DFT results

Formula, Symmetry, Method, Remark, Excess enthalpy over a mechanical mixture of P4/mmm CrPt₅ and P4/mmm WPt₅ [meV/atom]
tetragonal CrWPt₁₀, I4/mmm, HSE06, doubtful, 6.025